GaPdY2 (110) [Fm-3m, #225], 5.0 Å thick layer; r²SCAN+D3(BJ)-ATM; work function 3.26 eV
In3BiSe [P21/m]; PBEsol; a 6.788 Å; b lattice parameter 4.427 Å; lattice parameter c 10.09 Å; D_calc 7.243 g/cm³; mean nearest-neighbour distance 2.856 Å; conventional-cell β 107.0 degrees
TaCl3Br [C2/m]; HSE06+D3; bulk modulus B0 13 GPa
Pt2HfSi2 [I4/mmm, #139]; PET-MAD-S 1.6 (machine-learned potential); ΔHf -0.73 eV atom⁻¹
Li2RuSnO6 [Pnn2], (100) surface, 9.8 Å film; vdW-DF (remark: doubtful: it includes the strain energy of another functional's geometry); specific surface energy 0.78 J m-2
PbLi2F6 [R3, #146]; RS-DDH; calculated width of the largest electronic gap close to EF 8.319 eV; calculated HOMO-LUMO energy gap ΔEHL 8.319 eV
V2CaO5 [Pmmn, #59], Al(V) defect, 1 of 8 replaced; r²SCAN+rVV10; total magnetization of the cell 0.000 μB; largest single-site spin moment (m_max) 0.764 μB
Ag8Rh [I4/mmm, #139]; PBEsol; ΔHf 0.09 eV atom⁻¹
Al6PtRh5 [C2/m, #12], Ga(Al) defect (next to 6 Al, 1 Pt and 7 Rh), 1 of 18 replaced; MACE-MPA-0 (machine-learned potential); ΔE_sub 0.81 eV
Sb2Te2Se [Cm, #8]; r²SCAN+D3(BJ); average distance from Te to its 3 nearest neighbors 3.012 Å; average distance from Se to its 3 nearest neighbors 2.918 Å
RuMoHf2 [P4/mmm, #123], Au(Ru) defect, 1 of 8 replaced; r²SCAN; DOS near EF (about ±0.4 eV) 0.819 states/eV per atom
Ni2Sr2As2N (010) [C2/m, #12], 7.9 Å thick layer; r²SCAN; DOS near EF (about ±0.2 eV) 0.415 states/eV per atom